We ran r2SCAN+rVV10//rev-vdW-DF2 on CH3C(O)2CHC(CH3)O_ads on ruthenium (10-15) (remark: the same calculation in rev-vdW-DF2 missed its lab check) and found that its ΔE_f (vs. CH4(g), H2O(g), H2(g)) is 3.25 eV. When Ti randomly substituted for Si in Si1 Ti1 (space group Pnma, no. 62) (12.0 defects per 100 lattice sites, i.e. 24% of the Si sublattice) is calculated with PBEsol (remark: the lattice partly rebuilt itself on relaxing; a cell changed shape, which a film might not allow), the root-mean-square displacement of atoms from their ideal lattice positions is 0.29 Å and the largest principal strain against the perfect crystal at equal volume (in any cell, uncertain by up to 2 points) is 8.6 %. We ran r2SCAN+rVV10 on antipolar o-ZrO2 (Pbca) doped with 3.12 cat.% Sc and with F on 1.56% of the anion sites (zero stress, one Zr31ScO63F special quasirandom structure (SQS)) (remark: not checked against measurements) and found that its energy referenced to the polar Pca21 structure is -12.9 meV per formula unit. We ran ωB97M-V//r2SCAN+rVV10 with a CCSD(T) cluster correction on the etch step (*O)2SiF2 + HCl(g) + H2O(g) → (*O)SiClF2 + *OH + H2O(g) (HCl breaking the Si-O back bond, with H2O as the proton's relay; once the site has reacted with 1 HF) on α-cristobalite SiO2(101) with 4.9 single Si-OH groups per nm² (cell area 1.63 nm²) (remark: r2SCAN+rVV10 missed its lab check on barriers; a better way to the gas may need less; a higher saddle may lie on the way; the saddle covers only a later part of the step; the saddle covers only part of the step) and found that its overall energy barrier, desorption included (largest energy rise from any state to any later state) is 1.09 eV. When SiOH adsorbed on Mo/Si-terminated tetragonal MoSi2(110) is calculated with rev-vdW-DF2, the minimum Si-Si bond length between adsorbate and surface is 2.27 Å, the nearest surface Mo distance from adsorbate Si is 2.76 Å, the r(O–H) within the adsorbate is 0.97 Å and the r(O–Si) within the adsorbate is 1.66 Å. When the gas-phase dissociative electron attachment e⁻ + SiH3(CH2tBu) → SiH2(CH2tBu) + H⁻ is calculated with PBE0-D3(BJ)//ωB97X-D3(BJ) (remark: not checked against measurements), the thermochemical reaction threshold ΔE(0 K) is 3.11 eV. We ran r2SCAN-D4//ωB97X-D3(BJ) on the gas-phase ion-pair formation e⁻ + GaCl2(NEt2) → GaCl(NEt2)⁺ + Cl⁻ + e⁻ (remark: not checked against measurements) and found that its thermochemical reaction threshold ΔE(0 K) is 7.45 eV. When NaCl-type Zn0.67Mg0.33O with Be substituting 8.33% of the cations (zero stress, one Zn28Mg16Be4O48 special quasirandom structure (SQS)) is calculated with r2SCAN+rVV10, the effective coordination number of O is 4.7 and the d_mean(O), bond length is 1.997 Å. When B in place of one Si atom 0.3 Å below the Si-terminated C49-TiSi2(021) surface (axes a < c < b, B relaxes off the site) is calculated with rev-vdW-DF2 (remark: this method missed its lab check on pure metals; the real surface would probably be partly covered by its own adatoms), the formation energy of substitutional B at the Si site relative to BH3(g) − 3/2 H2(g) and Si(s) is 0.20 eV and the E_seg (vs. equivalent site 5.1 Å deep, negative when this site is preferred) is -0.04 eV. We ran r2SCAN on an O atom (neighbours Ga at 1.84 Å (which has 4 O), Ga at 1.91 Å (3 O), Ga at 1.91 Å (5 O); 2.94 Å from the defect) at an O vacancy (charge +1; the missing O was bonded to 3 Ga; nearest metals Ga at 1.7 Å, Ga at 2.3 Å, Ga at 3.1 Å, Ga at 3.3 Å and Ga at 3.6 Å) in amorphous Ga2O3 (remark: a learned potential made the glass; this form is never the stable one in HSE06) and found that its l = 0 component of the spin population in the atom's PAW augmentation sphere is 0.007 electrons and its on-site p spin magnetisation within the PAW radius is 0.047 electrons. When dissociative ionization of gaseous IrH(CO)3 to IrH(CO)2⁺ + CO + 2e⁻ by electron impact is calculated with CCSD(T)//ωB97X-D3(BJ) (remark: not checked against measurements), the thermochemical reaction threshold ΔE(0 K) is 10.07 eV. We ran ωB97M-V//ωB97X-D3(BJ) on gaseous TaCl5(SMe2) (name: pentachloro(dimethyl sulfide)tantalum) and found that its change in anion energy upon geometry optimization from the neutral structure is -0.36 eV. We ran transition-state theory with Eckart tunneling on CCSD(T)//ωB97X-D3(BJ) on the gas-phase reaction HF + cyclo[OSiH2OSiH2OSiH2] → HOSiH2OSiH2OSiH2F (second reactant: a molecular model of a siloxane ring of three Si; surface modeled: silica) (remark: not checked against measurements) and found that its log10 k at 100 °C (high-pressure limit, k in cm³ molecule⁻¹ s⁻¹) is -23.3, its log10 k at 200 °C (high-pressure limit, k in cm³ molecule⁻¹ s⁻¹) is -21.0, its log10 k at 300 °C (high-pressure limit, k in cm³ molecule⁻¹ s⁻¹) is -19.5 and its log10 k at 400 °C (high-pressure limit, k in cm³ molecule⁻¹ s⁻¹) is -18.4. When Br-doped stepped Mo(321) (one dopant atom on the Mo site 4.0 Å below the surface) is calculated with rev-vdW-DF2, the h_Br above the clean-surface top atomic plane is -3.97 Å, the off-site displacement of Br is 0.09 Å, the minimum Br–Mo interatomic distance is 2.67 Å, the atoms-in-molecules (AIM) charge of bromine is -0.62 e and the largest shift in a host atom's position is 0.09 Å. When the reaction Si(nPr)(OMe)3 → C6H15O3Si* + H* (by C-H scission; Si(nPr)(OMe)3 = trimethoxy(propyl)silane) on Pt (111), bare (1.07 nm² slab cell, gas phase at 10 Pa) is calculated with transition-state theory on r2SCAN+rVV10 (remark: this method missed its lab check on sticking probabilities; its electronic state is in doubt; with estimated vibrations), the activation energy for reaction out of the adsorbed state from the Arrhenius equation at 250 °C is 0.62 eV, the log10 of the prefactor of the reaction from the adsorbed state in s⁻¹ at 250 °C is 12.7, the decadic logarithm of the rate coefficient in s⁻¹ for reaction out of the adsorbed state at 250 °C is 6.7, the log10 of the back-reaction rate constant in s⁻¹ at 250 °C is 5.2 and the log10 of the fraction of impinging molecules that react at 250 °C is -0.1. We ran r2SCAN+rVV10 on the etch step (*Si)SiH2(OH) + H(g) → *Si• + SiH3(OH)(g) (H• breaking the last Si-Si back bond) on slab of Si(111) whose top-layer atoms are each capped with one H (in-plane cell area of 1.15 nm²) (remark: this method missed its lab check on barriers; a state may be no true minimum; no saddle was found; semilocal DFT tends to lower or remove radicals' barriers) and found that its overall activation energy (maximum energy rise from any state to any later state, desorption included) is 0.23 eV. When NH2 on amorphous Al2O3 with fluorine at 7.2 per nm² (undissociated, 0.90 molecules/nm²) is calculated with rev-vdW-DF2//r2SCAN+rVV10 (remark: not checked against measurements; one small patch, and a learned potential made the glass; the surface is metastable, as it has a lower form), the adsorption energy, defined as E(adsorbate/surface) − E(surface) − E(free adsorbate) is -1.43 eV. We ran transition-state theory on optB88-vdW//r2SCAN+rVV10 on the reaction MoO2Cl2 → MoO2Cl* + Cl* at a full inhibitor layer of pyridine (bound by pyridine → C5H4N* + ½ H2; 4.5 per nm²), less one molecule per cell, on bare TiN(100) (1.78 nm² cell, gas at 10 Pa) (remark: not checked against measurements; from a constrained structure, not a true saddle; the adsorbed precursor is ionized, so this holds only at about one per cell; the product can fall back, so it assumes a further step that takes 1 s; with estimated vibrations) and found that its base-10 logarithm of the per-site net rate in s⁻¹ at 250 °C, assuming no competing reactions is 2.2, its base-10 logarithm of the per-site net rate in s⁻¹ at 400 °C, assuming no competing reactions is -1.4 and its base-10 logarithm of the per-site net rate in s⁻¹ at 550 °C, assuming no competing reactions is -3.7. When CH3CH2CH3 adsorbed on Ni-terminated δ-Ni2Si(100) (axes b < a < c) is calculated with rev-vdW-DF2, the vibrational zero-point energy change accompanying adsorption is -0.01 eV, the net atoms-in-molecules (AIM) charge of the adsorbate is 0.02 e, the adsorption-induced work function shift Δφ for a surface area of 1.05 nm² per adsorbate is -0.65 eV and the highest harmonic vibrational frequency of the adsorbate is 3026 1/cm. We ran rev-vdW-DF2 on Al(CH3CH(CH2)CH3)3Cl* + Ta(CH3)3Cl* → Al(CH3CH(CH2)CH3)2Cl* + Ta(CH3CH(CH2)CH3)(CH3)3Cl* on the Al-terminated Al3Ta(110) surface (remark: this method puts whole depositions too far uphill; a pose with a barely broken bond is lower) and found that its energy change of the surface reaction, each species adsorbed on its own is 0.62 eV. We ran scalar-relativistic PBE0 on an isolated pair of neutral Ga and Kr atoms (lowest electronic state found, relative to the separate atoms) (remark: not checked against measurements) and found that its interaction energy ΔE_int at 2 Å is 3.295 eV, its interaction energy ΔE_int at 2.2 Å is 1.684 eV, its interaction energy ΔE_int at 2.4 Å is 0.848 eV, its interaction energy ΔE_int at 2.6 Å is 0.410 eV, its interaction energy ΔE_int at 2.8 Å is 0.184 eV and its interaction energy ΔE_int at 3 Å is 0.071 eV. We ran r2SCAN+rVV10 on the reaction O-H* + WF6 → O-WF5* + HF (first ligand exchange) on hydroxylated wurtzite ZnO(0001) with 5.6 bridging OH/nm² (surface supercell of 1.08 nm²) (remark: this method missed its lab check on barriers; a higher saddle may lie on the way; the polar slab has an unscreened field) and found that its energy of the transition state above the separated reactants is -1.35 eV and its E_a,rev (from adsorbed products) is 1.16 eV. We ran r2SCAN+rVV10 on a shorted capacitor of wurtzite AlN (0001) between Ti-ended TiC(111) electrodes (8 cation planes thick, rock-salt TiC strained to fit the film, abrupt single-domain model) (remark: not checked against measurements) and found that its lower principal value of the electrode's lattice-mismatch strain when fitted to the film (positive if stretched) is 1.5 % and its higher principal epitaxial strain of the electrode on the film (tensile positive) is 1.5 %. When gaseous CF3Br (name: bromotrifluoromethane) is calculated with ωB97M-V without VV10//ωB97X-D3(BJ), the dipole moment is 0.60 D and the average static electronic dipole polarizability is 5.75 Å³. When the rupture of the Si–Br bond of the post-halogen-etch silicon model cluster SiH2(SiH3)–Br by HF(aq) (plus 3 explicit H2O, etchant conc. 1 M, proceeding associatively) is calculated with LC-ωPBE-D3(BJ)/SMD//B3LYP-D4 (remark: this method missed its lab check; the change with temperature is unreliable; rough, as its top isn't a saddle), the common logarithm of the transition-state theory (TST) rate per bond per second in 1 molar etchant at 80 °C is 6.3. When gaseous ZrCpMe3 is calculated with PBE0-D3(BJ), the shortest Zr–C bond distance between the central atom and a ligand is 2.233 Å, the longest zirconium-carbon distance from centre to ligand is 2.518 Å, the q(Zr) of the central atom, IAO is 1.45 e and the q_Bader(Zr), central atom is 2.20 e. We ran HSE06 on r2SCAN geometries on a Ga atom (bonded to 4 O; 2.83 Å from the defect) at interstitial H (charge -1; as H on metal; nearest metals Zn at 1.7 Å, Zn at 1.7 Å, Ga at 2.8 Å, Zn at 3.0 Å and In at 3.1 Å) in amorphous oxide with a metal composition of In:Ga:Zn = 5:1:6 (remark: such values missed their lab check; a learned potential made the glass; usually not the lowest form at this charge) and found that its ⁷¹Ga quadrupolar coupling constant C_Q is 16.5 MHz. We ran r2SCAN on an O atom (bonded to 2 In and 1 Ga; 2.05 Å from the defect) at interstitial H (charge -1; as a hydroxyl; nearest metals In at 2.7 Å, In at 2.8 Å, In at 2.9 Å, In at 3.0 Å and Zn at 3.1 Å) in amorphous oxide with a metal composition of In:Ga:Zn = 3:1:1 (remark: not checked against measurements; a learned potential made the glass; metals trap two of the electrons, and in HSE06 such forms are almost never as stable as charge +1; includes a lasting rearrangement of the glass; without the cell's charged background, about 0.2 eV higher per unit of positive charge; with the core hole its sign may differ) and found that its initial-state O 1s core-level binding energy shift relative to the O average in the defect-free film is 0.24 eV and its ΔE_B(O 1s, initial state) with respect to the same site in the defect-free cell is 0.28 eV. When H2O adsorbed on a full inhibitor layer of (dimethylamino)trimethylsilane (bound by SiMe3(NMe2) + H* → SiC3H9* + C2H7N; 3.0 per nm²) on hydroxylated m-ZrO2(-111) with 4.5 × 10¹⁴ bridging OH/cm² (1.33 nm² slab cell, gas phase at 10 Pa) is calculated with transition-state theory on HSE06-D3(BJ)//r2SCAN+rVV10 (remark: r2SCAN+rVV10 missed its lab check on layers' densities and losses), the log10 θ_eq of the intact molecule at 250 °C, neglecting reactions is -5.6. We ran scalar-relativistic MP2 on a free pair of neutral iron and germanium atoms (spin-polarized (unrestricted), lowest state found) (remark: less sure, as one determinant describes the pair poorly; unlike r2SCAN's) and found that its net number of unpaired electrons at 1.5 Å is 6 and its net number of unpaired electrons at 1.6 Å is 6. When oxygen interstitial defect in a-In-Ga-O, In/Ga = 2/1 (charge 0, as a peroxide ion, with O bonded to In at 2.10 Å, In at 2.12 Å, and O bonded to In at 2.27 Å, In at 2.33 Å) is calculated with r2SCAN (remark: a learned potential made the glass), the interatomic distance in the O–O bond is 1.460 Å, the highest harmonic vibrational frequency of the defect atoms (host fixed) is 940 1/cm and the mean Bader atomic charge Q_B of the specified O atoms is -0.70 e. When a V_O + NH complex near the a-Al2O3/a-InGaZnO4 interface (distance from interface 1 into the amorphous InGaZnO4: 1.5 Å) is calculated with HSE06 (remark: one site in one model; a metastable level; the passivant doesn't stay bonded at the defect; includes a wider rearrangement of the stack; this method missed its lab check), the ε(+4/+3) − E_VBM, a-InGaZnO4 is 1.40 eV.